Calculated properties

PVS4 (P-1), neutral vanadium vacancy defect (Va_{V}), 36-atom cell, from the pure elements by SevenNet-l3i5 (machine-learned potential) (remark: doubtful: it includes the strain energy of another functional's geometry) → formation energy 4.0 eV
SrMgZn (P31m), neutral Mg interstitial, 27-atom cell, from the pure elements by DFT (PBEsol) → formation energy 1.5 eV
RuCoAl2 (Pmm2), neutral aluminum vacancy defect (VAl) (next to 6 Al, 2 Co and 6 Ru), 24-atom cell, from the pure elements by DFT (PBEsol) → formation energy 4.4 eV
Zn6S5Se (C222), neutral Se interstitial, 24-atom cell, from the pure elements by MS-B86bl (remark: doubtful: it includes the strain energy of another functional's geometry) → formation energy 2.9 eV
TaNb7N4 (P3m1), neutral niobium on the tantalum site (NbTa), 48-atom cell, from the pure elements by r2SCAN+SOC (remark: doubtful: it includes the strain energy of another functional's geometry) → formation energy 0.0 eV
CdZn3SnO6 (R3m), neutral cadmium on the zinc site (CdZn) (site 3 of 3), 33-atom cell, from the pure elements by r2SCAN meta-GGA → formation energy 0.5 eV
Sc5SiTe5 (P-1), neutral scandium on the tellurium site (ScTe) (site 1 of 3), 33-atom cell, from the pure elements by MACE-MPA-0 (machine-learned potential) → formation energy 2.2 eV
Y2Sc5InN8 (R3m), neutral scandium vacancy defect (VSc) (site 2 of 5), 48-atom cell, from the pure elements by DFT (PBEsol) → formation energy 9.7 eV
MnAu5Cu (P4/mmm), neutral copper vacancy defect (VCu), 28-atom cell, from the pure elements by vdW-DF-cx (remark: doubtful: it includes the strain energy of another functional's geometry) → formation energy 0.6 eV
FeCo6Ge (P-6m2), neutral Fe-on-Co antisite (site 1 of 2), 24-atom cell, from the pure elements by r2SCAN meta-GGA (remark: doubtful: the cells may differ in a second way, such as a distortion that only some of them made, so their differences needn't come from the stated change) → formation energy -0.2 eV
HfTi2N4 (Cmcm), neutral titanium vacancy defect (VTi), 42-atom cell, from the pure elements by DFT (PBEsol) → formation energy 9.5 eV
MgCdHgTe3 (P-4m2), neutral interstitial mercury (Hg_{i}), 24-atom cell, from the pure elements by PET-OMat-S (machine-learned potential) → formation energy 1.3 eV
HfMoN2 (P-6m2), neutral boron interstitial defect (B_{i}), 32-atom cell, from the pure elements by r2SCAN meta-GGA → formation energy 1.1 eV
CuMnZrS4 (Imma), neutral zirconium vacancy defect (VZr), 28-atom cell, from the pure elements by GAM (remark: doubtful: it includes the strain energy of another functional's geometry) → formation energy 5.9 eV
PbC4O4 (I41/amd), neutral O interstitial, 36-atom cell, from the pure elements by r2SCAN meta-GGA → formation energy 2.6 eV
Hf12Al3Sn (P4/mmm), neutral hafnium vacancy defect (VHf) (site 4 of 5), 32-atom cell, from the pure elements by DFT (PBEsol) → formation energy 2.4 eV
K2BaTa3O9 (P-3m1), neutral potassium vacancy defect (VK), 30-atom cell, from the pure elements by rVV10 (remark: doubtful: it includes the strain energy of another functional's geometry) → formation energy 1.8 eV
RbAgSiF6 (P312), neutral interstitial fluorine (F_{i}), 27-atom cell, from the pure elements by AM05 (remark: doubtful: it includes the strain energy of another functional's geometry) → formation energy -1.1 eV
In5Ga2P3Sb4 (Cm), neutral interstitial indium (In_{i}), 42-atom cell, from the pure elements by PET-OMat-S (machine-learned potential) → formation energy 0.9 eV
HfTiIr2Co2Zn2 (P-4m2), neutral zinc vacancy defect (VZn) (site 1 of 2), 32-atom cell, from the pure elements by r2SCAN meta-GGA → formation energy 2.9 eV
CsRbMg2Bi2 (P4mm), neutral rubidium vacancy defect (VRb), 24-atom cell, from the pure elements by PET-OMat-S (machine-learned potential) → formation energy 1.2 eV
Si2CGe (Cm), neutral Si vacancy (site 6 of 8), 48-atom cell, from the pure elements by r2SCAN meta-GGA → formation energy 2.9 eV
Be2CdHgTe4 (I-4), neutral mercury vacancy defect (VHg), 40-atom cell, from the pure elements by r2SCAN meta-GGA → formation energy 2.1 eV
HfZrTiTe6 (P3m1), neutral interstitial zirconium (Zr_{i}), 36-atom cell, from the pure elements by HSE06+D3(BJ) (remark: doubtful: it includes the strain energy of another functional's geometry) → formation energy -1.4 eV
Nb3WMn8 (P3m1), neutral manganese on the niobium site (MnNb) (next to 12 Mn, 3 Nb and 1 W), 36-atom cell, from the pure elements by r2SCAN+rVV10 (remark: doubtful) → formation energy -2.5 eV
W3Ge (Pm-3n), neutral tungsten on the germanium site (WGe), 32-atom cell, W-rich by PET-OMat-S (machine-learned potential) → formation energy 0.4 eV
Ba2UMnO6 (Fm-3m), neutral manganese vacancy defect (VMn), 40-atom cell, from the pure elements by TM (remark: doubtful: it includes the strain energy of another functional's geometry) → formation energy 1.5 eV
strontium monofluorophosphate (SrPO3F) (P21/c), neutral oxygen vacancy defect (VO) (site 2 of 3), 24-atom cell, from the pure elements by DFT-LDA (remark: doubtful: it includes the strain energy of another functional's geometry) → formation energy 4.8 eV
MgSn2HgSe4 (P2/m), neutral magnesium on the tin site (MgSn) (site 1 of 2), 32-atom cell, from the pure elements by DFT (PBEsol) → formation energy -1.5 eV
CrPd6Sn (P4/mmm), neutral tin vacancy defect (VSn), 32-atom cell, from the pure elements by BEEF-vdW (remark: doubtful: it includes the strain energy of another functional's geometry) → formation energy 2.6 eV
VRuFePt (Pmmm), neutral Fe-on-Ru antisite, 32-atom cell, from the pure elements by PET-OMat-S (machine-learned potential) → formation energy 0.1 eV
BaScP (P4/nmm), neutral Sc-on-Ba antisite, 24-atom cell, from the pure elements by r2SCAN+rVV10 (remark: doubtful: it includes the strain energy of another functional's geometry) → formation energy 1.5 eV